| compound | space group | case | functional | result |
|---|---|---|---|---|
| Ta2NbGe3Si3 | C2 | under uniaxial strain of +1% in the [100] direction | DFT (PBEsol) | lattice constant a 4.898 Å; lattice constant b 8.396 Å; lattice constant c 6.641 Å; density 9.204 g/cm³; mean distance to the nearest neighbour 2.599 Å; shortest distance from Ge to its first shell of neighbours 2.604 Å |
| SnPtS4 | P3m1 | +0.8% isotropic strain within the (0001) plane | PBE+D3(BJ) | lattice constant a 3.639 Å; lattice constant c 10.83 Å; density 5.912 g/cm³; mean distance to the nearest neighbour 2.491 Å; shortest distance from S to its first shell of neighbours 2.407 Å; longest distance from S to its first shell of neighbours 2.576 Å |
| AlVN2H | P-6m2 | +2% isotropic strain within the (0001) plane | DFT (PBEsol) | lattice constant a 2.967 Å; lattice constant c 5.984 Å; density 3.894 g/cm³; mean distance to the nearest neighbour 1.839 Å; shortest distance from V to its first shell of neighbours 2.055 Å; longest distance from V to its first shell of neighbours 2.055 Å |
| InGa3Al2N6 | Cm | -3% biaxial strain in the (010) plane | DFT (PBEsol) | lattice constant a 16.27 Å; lattice constant b 3.283 Å; lattice constant c 5.050 Å; density 5.687 g/cm³; mean distance to the nearest neighbour 1.901 Å; shortest distance from Ga to its first shell of neighbours 1.895 Å |